DFT results

Compound, System, Theory, Remark, Result
amorphous Al2O3 with 7.2 F per nm², "Si atom (bonded to N and 3 C) of intact adsorbed SiMe3(NMe2), coverage 0.90 per nm²", PBEsol ΔSCF on r²SCAN+rVV10 geometries, "not checked against measurements; one small patch, and a learned potential made the glass; the surface is metastable, as it has a lower form; a bond of the surface opens", Si 2p3/2 binding energy shift with respect to Si bound to one N and 3 C in gaseous (dimethylamino)trimethylsilane 1.41 eV
OH-terminated α-cristobalite SiO2(101) bearing 4.9 single Si–OH groups per square nanometer, "Si atom (in C2H7Si; bonded to H and 2 C, and to O of the surface) of the adsorbed product of the step O-SiMe2(NMe2)* → O-SiHMe2* + MeN=CH2 (earlier: SiMe2(NMe2)2 binds at O-H and loses NMe2 as HNMe2), adsorbate coverage of 0.61 per nm²", HSE06 ΔSCF on r²SCAN+rVV10 geometries, not checked against measurements; the product may have lower forms, ΔBE(Si 2p3/2) relative to Si bound to 2 N and 2 C in BDMADMS vapor 0.85 eV